Simulation summary

crystal	symmetry	system	functional	remark	result
beta-gallia	-	complex of a lithium atom occupying a gallium lattice site and an iron atom occupying a gallium lattice site, ground-state structure at each charge state q	HSE	the supercell may bias an open shell's anisotropy; not checked against measurements	formation energy relative to the unstrained crystal at -1.5% hydrostatic volume strain, defect charge 0 -9 meV; formation energy relative to the unstrained crystal at +1.5% hydrostatic volume strain, defect charge 0 -1 meV; formation enthalpy change of the defect in charge state 0 with -2% equibiaxial strain in the (001) plane -72 meV; formation enthalpy change of the defect in charge state 0 with +2% equibiaxial strain in the (001) plane 11 meV; change in defect formation energy at -1% strain under uniaxial stress along [100], charge state 0 -28 meV; change in defect formation energy at +1% strain under uniaxial stress along [100], charge state 0 28 meV
indium(III) arsenide (InAs)	F-43m	sheared along [-1-12] on (111), cell otherwise free to relax	r²SCAN	-	In-As bond length (most elongated bond of this type) under a shear strain of 38.5% 2.874 Å